Simulation summary

| Crystal | Symmetry | Case | Theory | Lowest q = 0 optical phonon frequency ν_opt (minus sign if imaginary) [cm-1] |
|---|---|---|---|---|
| Sb2Se2Te | R-3m | +3% shear strain between [11-20] and [0001] | rVV10 | 40.27 |